[r2SCAN] HfGe2O6 in C2/c: heat capacity per unit mass at constant volume and 298 K = 0.385 J/g·K
[r2SCAN+rVV10] GeSiS3 in P2_1/c: heat capacity per unit mass at constant volume and 298 K = 0.543 J/g·K
[r2SCAN+rVV10] Na6MnTe4 in P63mc: heat capacity per unit mass at constant volume and 298 K = 0.378 J/g·K
[r2SCAN] PrBS3 in Pna21: heat capacity per unit mass at constant volume and 298 K = 0.411 J/g·K